MgAg₂SnS₄ [I4̄] / vdW-DF3-opt2 / reciprocal of the direction-averaged inverse hole effective mass 0.370 m_0
Ga₂AlPTe₃ [Cm] / r2SCAN (remark: doubtful) / reciprocal of the direction-averaged inverse hole effective mass 0.366 m_0
LuSc3S4F4 [I4mm] / PBEsol / reciprocal of the direction-averaged inverse hole effective mass 0.485 m_0 / G_VRH 64.25 GPa / E_VRH 164.7 GPa / highest Γ-point phonon frequency of the simulation cell 426.2 cm^-1 / enthalpy of mixing ΔH_mix from the P4/nmm end members ScSF and LuSF 9.914 meV/atom / polycrystalline Poisson's ratio ν (Hill average) 0.282
Bi4S3OCl4 [P3m1] / BEEF-vdW / reciprocal of the direction-averaged inverse hole effective mass 1.151 m_0
SrBaZnN₂ [I4mm] / GLLB-SC (remark: doubtful) / reciprocal of the direction-averaged inverse hole effective mass 0.827 m_0
InGaAl₃N₅ [R3m] / PBEsol / reciprocal of the direction-averaged inverse hole effective mass 0.680 m_0 / G_VRH 94.51 GPa / E_VRH 241.6 GPa / elastic tensor component C11 334.4 GPa / elastic tensor component C12 111.1 GPa
Hf₃ZrO₈ [P2/m] / PBEsol / reciprocal of the direction-averaged inverse hole effective mass 2.053 m_0 / G_VRH 100.8 GPa / E_VRH 262.1 GPa / polycrystalline Poisson's ratio ν (Hill average) 0.300 / speed of sound (longitudinal, polycrystalline) 6.511 km s⁻¹
Sn3AsO4F3 [R3] / LDA / reciprocal of the direction-averaged inverse hole effective mass 1.508 m_0
AuInTe₂ [P1] / r2SCAN (remark: doubtful) / reciprocal of the direction-averaged inverse hole effective mass 0.516 m_0
Na₂ZnSiTe₄ [I4̄] / PBEsol / reciprocal of the direction-averaged inverse hole effective mass 0.389 m_0 / elastic tensor component C11 46.23 GPa / elastic tensor component C12 21.30 GPa / elastic tensor component C13 20.45 GPa / elastic tensor component C33 17.97 GPa
Cu₂CdIn₂Se₃S₂ [Cm] / r2SCAN (remark: doubtful: the gap is so narrow that the bands may be inverted) / reciprocal of the direction-averaged inverse hole effective mass 0.261 m_0
Al₆P₂As₃Sb [Pmm2] / PBEsol / reciprocal of the direction-averaged inverse hole effective mass 0.296 m_0 / G_VRH 39.30 GPa / E_VRH 99.91 GPa / polycrystalline Poisson's ratio ν (Hill average) 0.271 / empirically predicted hardness HV 5.935 GPa
Fr₃OI [P6₃/mmc] / r2SCAN (remark: doubtful) / reciprocal of the direction-averaged inverse hole effective mass 2.436 m_0
Sr₃WO₆ [C2/m] / r2SCAN+D3(BJ)-ATM / reciprocal of the direction-averaged inverse hole effective mass 2.541 m_0
KTlH₂I₄ [I422] / HSE06 (remark: doubtful) / reciprocal of the direction-averaged inverse hole effective mass 0.962 m_0
Ba₂CaB₂Se₄O₂ [P1̄] / HLE16 / reciprocal of the direction-averaged inverse hole effective mass 1.781 m_0
Li₃PSe₄ [I4̄2m] / PBEsol / reciprocal of the direction-averaged inverse hole effective mass 0.925 m_0 / G_VRH 7.97 GPa / E_VRH 21.88 GPa / elastic tensor component C11 40.82 GPa / elastic tensor component C12 23.68 GPa
Hf₂PbGeO₈ [Cmm2] / mBJ / reciprocal of the direction-averaged inverse hole effective mass 2.359 m_0
LaCu₂BiO₂S₂ [P4mm] / PBEsol (remark: doubtful) / reciprocal of the direction-averaged inverse hole effective mass 1.414 m_0
ScBiAs₂O₈ [Pnc2] / HISS / reciprocal of the direction-averaged inverse hole effective mass 0.847 m_0 / enthalpy of mixing ΔH_mix from the Pbcn end members BiAsO₄ and ScAsO₄ 27.70 meV/atom
Al₆PAs₅ [C222] / PBEsol / reciprocal of the direction-averaged inverse hole effective mass 0.249 m_0 / G_VRH 40.39 GPa / E_VRH 102.7 GPa / polycrystalline Poisson's ratio ν (Hill average) 0.271 / empirically predicted hardness HV 6.099 GPa
Na₂ThCl₆ [P3̄1m] / vdW-DF2 / reciprocal of the direction-averaged inverse hole effective mass 1.611 m_0 / G_VRH 6.78 GPa / E_VRH 17.52 GPa / elastic tensor component C11 31.49 GPa / elastic tensor component C12 10.97 GPa / elastic tensor component C13 6.66 GPa
HfSnS₄ [C2/c] / r2SCAN+rVV10 / reciprocal of the direction-averaged inverse hole effective mass 0.791 m_0
KAlSnO₄ [I4̄] / r2SCAN+D3(BJ)-ATM (remark: doubtful) / reciprocal of the direction-averaged inverse hole effective mass 4.275 m_0